First-principles data

formula	space group	theory	remark	energy of mixing from SiN and SiP in the Pnnm structure [meV/atom]
Si8P7N	Cm, #8	GGA-PBEsol	doubtful: the cell and its end members may not have kept one structure	65.30
Si2PN	P2/m	LDA	doubtful: it includes the strain energy of another functional's geometry	238.2